Calculated properties

w-aluminium nitride, Be–Ti complex (Be_{Al}–Ti_{Al}), q = -1, S = 1/2, approximate Cs symmetry | DD-PBE0 on HSE06 geometries | total spin population on the Al atoms: 0.05 electrons | total spin population on the Be atoms: 0.00 electrons | total spin population on the N atoms: 0.07 electrons | total spin population on the Ti atoms: 0.87 electrons
alpha-Al2O3 (space group R-3c), Ga on Al's site next to La on Al's site, charge +1, spin 1/2, about C1 symmetry | HSE06 hybrid DFT | total spin population on the Al atoms: -0.01 electrons | total spin population on the Ga atoms: -0.01 electrons | total spin population on the La atoms: 0.02 electrons | total spin population on the O atoms: 1.00 electrons